Calculated properties

compound  case  method  remark  surface excess stress parallel to the cell edge of length 7.33 Å (positive values indicate tension) [N/m]  surface stress component perpendicular to the 7.33 Å axis (positive in tension) [N/m]  absolute shear surface stress along the 7.33 Å lattice vector [N/m]
slab model of the monoclinic ZrO2 (111) surface (P21/c, free-standing, 2 cation layers)  4 H2O adsorbed on each surface per 49 Å² cell  r²SCAN+rVV10  not checked against measurements  1.31  -0.37  0.35